Compound & Symmetry & Method & Result \\
\hline
Zr11VO24 & P1, No. 1 & r2SCAN+U & stiffness matrix element C24 11.9 GPa; stiffness matrix element C25 -11.9 GPa; stiffness matrix element C26 -12.2 GPa; stiffness matrix element C34 24.6 GPa; stiffness matrix element C35 -0.6 GPa; stiffness matrix element C36 16.1 GPa \\
(O2)Pd2(HF)2(HF2)F8 & P-1 & r2SCAN+rVV10 & theoretical band gap 0.60 eV \\
Au5As3 & Amm2, No. 38 & r2SCAN & partial DOS of Au 5d states at EF per eV and Au atom 0.10; partial DOS of As 4s states at EF per eV and As atom 0.031; partial DOS of As 4p states at EF per eV and As atom 0.33 \\
CsMgAsS3 & P21/m, No. 11 & r2SCAN+rVV10 & closest As–S contact distance 2.24 angstrom; closest Mg–S contact distance 2.42 angstrom; closest Cs–S contact distance 3.47 angstrom \\